Computed values

r2SCAN with semicore states run on amorphous InGaZnO4 of low density (5.24 g/cm³), O atom (bonded to 2 In, 1 Ga and 1 Zn at 1.85 to 2.25 Å), defect-free, quenched sample 7 (remark: such values missed their lab check; a learned potential made the glass) finished: ¹⁷O quadrupolar coupling constant C_Q = -1.99 MHz